First-principles data

* lithium hexafluoroplumbate(IV) in P-31m, (11-20)-oriented surface, 7.6 Å film: r²SCAN calculated bandgap 0.83 eV
* As4 Hf1 Pd4 Zr2 in P1: HSE06 density of states N(E) averaged over approximately E_F ± 0.4 eV 0.123 states/eV per atom
* cubic inverse perovskite Ca3GeO, substitutional zirconium impurity at the calcium site (ZrCa), 1 in 21: r2SCAN+rVV10 (remark: doubtful: it includes the strain energy of another functional's geometry) energy of substitution 1.95 eV
* CoCu5Sn6 in R-3, (11-20) surface, 10.6 Å film: r²SCAN (remark: doubtful) density of states N(E) averaged over approximately E_F ± 0.2 eV 0.603 states/eV per atom
* Fe1 Si1 Ti1 in P-62m, substitutional aluminum impurity at the silicon site (AlSi) (next to 3 Fe and 6 Ti), 1 in 9: r²SCAN (remark: doubtful: the average over energy may be far from the value at the Fermi level itself, and can even change the other way) density of states N(E) averaged over approximately E_F ± 0.4 eV 0.571 states/eV per atom, near-E_F spin polarization 15.56 %
* C2 Mo3 N2 Ta1(11-20) surface in P-6m2, 5.8 Å film: HSE06 density of states N(E) averaged over approximately E_F ± 0.2 eV 0.467 states/eV per atom
* RbCl2F in P4/mmm: PBEsol electron effective mass 0.47 m_e
* Cl2 Ge1 Y2, substitutional bromine impurity at the chlorine site (BrCl) in a sheet, 1 in 14: r2SCAN+D3(BJ)-ATM (remark: doubtful: it includes the strain energy of another functional's geometry) energy of substitution 0.35 eV
* MgCdHg6S8 in P-42m, Br substituting for S (next to 1 Cd and 3 Hg), 1 in 16: r²SCAN cell parameter a 5.943 angstrom, c-axis length 11.86 angstrom, average bond length at the dopant site (4 nearest neighbors) 2.948 angstrom, relative change in mean atomic volume 2.640 %
* Nb1 O4 Sr2(100) surface in I4/mmm, 4.0 Å film: r²SCAN work function 2.36 eV
* Hf1 O6 Pb2 Ru1(100) surface in I4/m, 11.3 Å film: r²SCAN net magnetization 0.20 μB/atom
* Mg1 Pb3 S5 Sn1 in Cm: HSE06 cell parameter a 13.72 angstrom, b lattice parameter 4.080 angstrom, c-axis length 10.20 angstrom
* Cu4 Na1 S1 Se3 in P3m1: PBEsol (remark: doubtful: the cell and its end members may not have kept one structure) mixing energy relative to NaCu4S4 and NaCu4Se4 in the P-3m1 structure 25.16 meV/atom
* C16 Ca7 Mg1 in Fmmm: r²SCAN (remark: doubtful) orientationally averaged effective hole mass (harmonic average) 1.365 m_e
* Mg1 Mn6 Sn6 in P6/mmm, substitutional silicon impurity at the tin site (SiSn) (site 1 of 3), 16.7% Si: r²SCAN (remark: doubtful) net spin magnetic moment per cell 14.83 μB
* Cr1 Nb3 in Fm-3m, neutral chromium vacancy (VCr), 32-atom cell, Nb-rich: LDA (remark: doubtful: it includes the strain energy of another functional's geometry) defect formation energy 3.20 eV
* Co2 Fe1 Pt1 in P4/mmm: PBEsol cell parameter a 3.633 angstrom, c-axis length 3.617 angstrom
* Ni1 Ti1 Zr2(110) surface in P4mm, 8.7 Å film: AM05 work function 2.94 eV
* Cl2 H2 Mg1 O1(100) surface in Pnma, 8.8 Å film: MACE-MPA-0 (machine-learned potential) surface energy per unit area 0.16 J/m^2
* F2 I2 O6 Sn1, substitutional chlorine impurity at the oxygen site (ClO) (site 1 of 3) in a sheet, 1 in 18: HSE06 calculated width of the largest electronic gap close to E_F 1.802 eV, calculated gap between the highest occupied and lowest unoccupied levels 1.802 eV, net spin magnetic moment per cell 1 μB, highest spin moment of any atom 0.160 μB
* Al3 Au1 Si2 Y3(10-10) surface in P-62m, 17.9 Å film: PBEsol work function 2.90 eV
* Co1 Ni1 Pt2(100) surface in I4/mmm, 9.4 Å film: r²SCAN surface energy per unit area 2.20 J/m^2
* Ta5 Ti1(001) surface in P21/m, 16.0 Å film: EAM (force field) surface energy per unit area 2.32 J/m^2
* Nb2 Se6 Ti1 in C2/m: r2SCAN+rVV10 density of states N(E) averaged over approximately E_F ± 0.2 eV 0.564 states/eV per atom
* Ag1 Se2 Y1(001) surface in P212121, 6.8 Å film: optB88-vdW (remark: doubtful: it includes the strain energy of another functional's geometry) surface energy per unit area 0.59 J/m^2
* Cu1 Mg1 P1 in P4/nmm: PET-MAD-S 1.6 (machine-learned potential) volume per atom 14.9 Å^3/atom
* Ag1 W1(100) surface in Cmme, 6.3 Å film: PBEsol surface energy per unit area 2.14 J/m^2
* Hf3 N3 Zr1 in R3m, substitutional carbon impurity at the nitrogen site (CN) (site 3 of 3), 1 in 12: r²SCAN cell parameter a 3.212 angstrom, c-axis length 31.67 angstrom, average bond length at the dopant site (6 nearest neighbors) 2.291 angstrom, relative change in mean atomic volume 0.552 %
* Fe1 Pd1 Rh1 in P4/nmm: LDA calculated bandgap 0.00 eV
* B4 Co2 Ta1(001) surface in Immm, 12.4 Å film: HSE06 calculated bandgap 0.00 eV
* Cd1 Ge2 Na6 in C2/m, neutral sodium-on-cadmium antisite defect (NaCd), 36-atom cell, from the pure elements: AM05 (remark: doubtful: it includes the strain energy of another functional's geometry) defect formation energy 0.65 eV
* Nb3 Re1 Se8, two-dimensional (2D) nanosheet: HSE06 (remark: doubtful: the cell isn't fully relaxed) density of states N(E) averaged over approximately E_F ± 0.4 eV 0.079 states/eV per atom, near-E_F spin polarization -11.99 %, highest spin moment of any atom 0.668 μB